## CuNa2F4 (P21/c, monoclinic)
PBEsol results
remark: doubtful
CBM effective mass: 4.28 m_e

## ZrHfO4 (P21/c, monoclinic), [001], [010] shear strain component = +3.38%
PBE results
remark: doubtful
CBM effective mass: 0.76 m_e